Simulation summary

Task: estimate the PBE result for rhombohedral BiRuO₃ (bismuth ruthenium oxide) [#161].
Answer: density of states within about 0.2 eV of the Fermi level 0.618 states/eV per atom

Q: What does LDA give for trigonal VMoN₂ (vanadium molybdenum nitride) [#164] (-1.5% equibiaxial strain in (0001))?
A: The density of states within about 0.2 eV of the Fermi level is 0.447 states/eV per atom and the mean Fermi velocity is 5.227 10⁵ m/s.

Q: What does PBEsol give for TiTaMo2 [Imm2] (+2% biaxial strain in the (100) plane)?
A: The density of states within about 0.2 eV of the Fermi level is 0.823 states/eV per atom, the mean Fermi velocity is 4.453 10⁵ m/s, the energy relative to the unstrained cell is 13.23 meV/atom and the mean in-plane stress, positive in tension is 6.935 GPa.

Task: estimate the rSCAN result for tetragonal WTiO₄ (tungsten titanium oxide) [#119] (-1.5% equibiaxial strain in (001)).
Answer: density of states within about 0.2 eV of the Fermi level 0.264 states/eV per atom, energy relative to the unstrained cell 13.04 meV/atom and mean in-plane stress, positive in tension -12.60 GPa